Task: estimate the DFT (r2SCAN) result for an In atom (with a share of the trapped electrons; neighbours O at 2.14, 2.16, 2.28 and 2.58 Å; nearest metal Zn at 2.55 Å; 3.28 Å from the defect) at interstitial H (charge -1; as a hydroxyl; nearest metals Zn at 2.5 Å, Ga at 2.6 Å, Ga at 2.6 Å, Zn at 2.7 Å and In at 3.0 Å) in amorphous InGaZnO4 (a-InGaZnO4) (remark: such values missed their lab check, which had only other elements; a learned potential made the glass; it may ionize in a larger cell; metals trap two of the electrons, and in HSE06 such forms are almost never as stable as charge +1; includes a lasting rearrangement of the glass).
Answer: indium-115 quadrupolar coupling C_Q -371 MHz and η (EFG) 0.62